Computed values

Formula; Space group; System; Functional; net μ_spin per cell [μB]; Largest local magnetic moment (spin contribution) [μB]
KCrS2O8; P-3; Cl substituting for O (4-fold site), 1 in 24; r2SCAN+rVV10; 10; 2.592